Q: What does r2SCAN give for a V_{Ta}× center in TaCu3Zn2 (P4/mmm) (supercell size: 24 atoms)?
A: The electronic DOS in a window of about ±0.4 eV centered on the Fermi energy is 0.431 states/eV per atom.

Q: What does r2SCAN give for InHf3Zr2N4 (Cm)?
A: The mass per unit volume is 10.26 g/cm3, the average nearest-neighbor distance is 2.244 Å, the a is 13.75 Å, the b-axis lattice constant is 3.266 Å, the c is 6.600 Å and the conventional unit-cell parameter β is 103.9 deg.

Task: estimate the PBEsol result for a (001) slab of Ni5Si (Pmmn) (9.8 Å thick layer).
Answer: net spin moment 0.15 μB per atom

Task: estimate the r2SCAN result for a Ca_{Li} center in LiNbO3-type LiTaO3 (1 out of 8) (remark: doubtful).
Answer: energy of substitution -0.21 eV

Task: estimate the PBEsol result for Pb5SnTe6 (C2/m).
Answer: ΔH_f -0.36 eV atom⁻¹

Task: estimate the PBEsol result for a V_{O}× center (3-fold site) in Ni4ZnO8 (R-3m) (supercell size: 26 atoms) (remark: not the ground state; doubtful: the cell isn't fully relaxed).
Answer: electronic DOS in a window of about ±0.4 eV centered on the Fermi energy 0.512 states/eV per atom, spin polarisation near the Fermi level 31.08 %, net magnetic moment of the simulation cell (spin only) 3.92 μ_B and maximum local spin moment 1.368 μ_B

Q: What does r2SCAN give for an Ag_{Al} center in A15 Nb3Al (1 out of 8)?
A: The a is 5.190 Å, the average bond length at the dopant site (12 nearest neighbors) is 2.945 Å and the relative variation of the volume per atom is 0.409 %.

Task: estimate the PBEsol result for a Ba_{Sr} center in SrTiVO5 (C2/c) (1 out of 4).
Answer: energy of substitution 0.23 eV